Compound; Theory; Result
LaOCl/BiOBr bilayer; r²SCAN+rVV10; "adhesion energy 10.4 meV/Å^2; interlayer separation 3.36 Å; interface dipole Δ -0.0161 eV"
film of cubic InAs (111)A on hexagonal WSe2 (0001); r²SCAN+rVV10 with HSE06 band edges; "hole barrier from the film into the substrate 0.725 eV; electron barrier from the substrate into the film -0.400 eV"
bcc Nb (110) grown on orthorhombic LaYO3 (100); r²SCAN+rVV10; "minimum distance across the interface d_min 2.01 Å; interface dipole Δ 2.16 eV"
monoclinic SrBi2O4 (100) grown on hexagonal BN (0001); r²SCAN+rVV10; "work of separation 0.309 J m⁻²; minimum distance across the interface d_min 3.41 Å; interface dipole Δ 0.136 eV"